First-principles data

Hf3RuRh2Sn3 (P-62m), element: Sn by a learned potential, harmonic, on a structure that the potential relaxed and DFT didn't => lowest Γ-point optical phonon frequency from a machine-learned potential (negative if imaginary) 87 cm⁻¹, highest zone-centre mode wavenumber from an ML force field neglecting LO/TO splitting 234 cm⁻¹, lowest cell-doubling zone-boundary phonon frequency (MLIP, imaginary modes shown as negative) -160 cm⁻¹, most negative phonon frequency (MLIP, 0 if no imaginary modes) -160 cm⁻¹, maximum phonon frequency (machine-learning potential) 241 cm⁻¹
β1-NiZn, element: Zn by PET-OMAD, harmonic (on a structure that the potential relaxed and DFT didn't) => lowest Γ-point optical phonon frequency from a machine-learned potential (negative if imaginary) 219 cm⁻¹, highest zone-centre mode wavenumber from an ML force field neglecting LO/TO splitting 264 cm⁻¹, lowest cell-doubling zone-boundary phonon frequency (MLIP, imaginary modes shown as negative) 89 cm⁻¹, most negative phonon frequency (MLIP, 0 if no imaginary modes) 0 cm⁻¹, maximum phonon frequency (machine-learning potential) 279 cm⁻¹, first moment of the normalised phonon DOS from a machine-learned potential 185 cm⁻¹